Calculated properties

- trigonal NiO6SrTe [P312]: DD-r2SCANH calculated largest gap near E_F 4.006 eV, calculated energy of the lowest unoccupied state relative to the highest occupied state 4.006 eV
- monoclinic CaWO4 (calcium tungstate) [C2/c], substitutional tantalum impurity at the calcium site (Ta_Ca), site fraction 1/4: PBEsol+SOC calculated largest gap near E_F 2.739 eV, calculated energy of the lowest unoccupied state relative to the highest occupied state 0.000 eV
- monoclinic InNbO4 (indium niobate) [P2/c], substitutional sodium impurity at the indium site (Na_In), site fraction 1/4: GGA-PBEsol calculated largest gap near E_F 3.282 eV, calculated energy of the lowest unoccupied state relative to the highest occupied state 0.000 eV
- tetragonal BaMoO4 (barium molybdate) [I4_1/amd], substitutional vanadium impurity at the molybdenum site, site fraction 1/8: HSE calculated largest gap near E_F 3.855 eV, calculated energy of the lowest unoccupied state relative to the highest occupied state 1.169 eV, M_tot per cell 1 Bohr magnetons, largest single-site spin moment (m_max) 0.275 Bohr magnetons [measured: undoped BaMoO4 (scheelite, I41/a): optical gap = 4.47 eV (powder, ball-milled 30 min at 850 rpm, crystallite size 27 nm, UV-Vis absorption)]
- NaSe2 [I-42d], S substituting for Se (4-fold site), 1 in 32: HSE calculated largest gap near E_F 2.120 eV, calculated energy of the lowest unoccupied state relative to the highest occupied state 2.120 eV
- trigonal AgF6PtRb [P312]: DD-r2SCANH calculated largest gap near E_F 7.221 eV, calculated energy of the lowest unoccupied state relative to the highest occupied state 7.221 eV
- tetragonal BaGd2O5Pd [P4/mbm], substitutional calcium impurity at the barium site (Ca_Ba), site fraction 1/4: r²SCAN calculated largest gap near E_F 2.548 eV, calculated energy of the lowest unoccupied state relative to the highest occupied state 2.548 eV
- trigonal ordered Cd0.25Zn0.75S0.75Te0.25 [P3m1], substitutional indium impurity at the cadmium site (In_Cd) (next to 1 S and 3 Te), site fraction 1/6: HSE calculated largest gap near E_F 0.431 eV, calculated energy of the lowest unoccupied state relative to the highest occupied state 0.000 eV